First-principles data

wurtzite GaN (P63mc), Fe on Ga's site next to O on N's site, charge 0, spin 2, about Cs symmetry, nucleus: Ga with 4 N at 1.91 to 1.96 Å, 3.2 Å from the atom with the most spin, mean of 2 alike
functional: r²SCAN on HSE06 geometries
remark: the isotropic part lacks core polarization; in a test radical the isotropic part was over 25% off the all-electron value
⁶⁹Ga isotropic hyperfine coupling: 10.4 MHz
anisotropic part (A∥ − a_iso)/2 of the ⁶⁹Ga hyperfine interaction: 0.76 MHz